Computed values

## ZrSSe(010) (space group Pnma, No. 62), film thickness 5.8 Å
HSE06 results
computed smallest direct gap: 1.458 eV

## cuprite Cu2O(311), film thickness 3.8 Å
r²SCAN+D4 results
computed smallest direct gap: 0.636 eV
experiment: bulk Cu2O (Pn-3m): band gap = 2.17 eV (300 K, direct)

## KPtO6I (space group P312, No. 149)
sX-LDA results
computed smallest direct gap: 3.935 eV

## AlNbO4(010) (space group P2_12_12, No. 18), film thickness 9.9 Å
SCAN results
computed smallest direct gap: 2.855 eV

## In2GaAl2As5 (space group Imm2, No. 44)
HISS+SOC results
computed smallest direct gap: 1.628 eV

## Sr2ZnSb2(100) (space group Cmc2_1, No. 36), film thickness 9.2 Å
r²SCAN+D3(BJ)-ATM results
computed smallest direct gap: 0.980 eV

## ThIrBi(110) (space group F-43m, No. 216), film thickness 9.6 Å
PBEsol results
remark: doubtful: the gap is so narrow that the bands may be crossed or inverted
computed smallest direct gap: 0.069 eV

## Pb5S2Se3(001) (space group Immm, No. 71), film thickness 10.6 Å
HSE06 results
computed smallest direct gap: 0.381 eV

## Cu2SnS3(100) (space group Cmc2_1, No. 36), film thickness 17.0 Å
HSE06 results
computed smallest direct gap: 1.078 eV

## HgZnTe2(100) (space group Pna2_1, No. 33), film thickness 7.7 Å
EV93 results
computed smallest direct gap: 1.361 eV

## CdI2-type SiS2 (space group P-3m1, No. 164), atomically thin sheet, 1-layer slab
LDA results
computed smallest direct gap: 1.925 eV

## GaAl4P2Sb3(010) (space group Cm, No. 8), film thickness 4.2 Å
r2SCAN results
computed smallest direct gap: 1.976 eV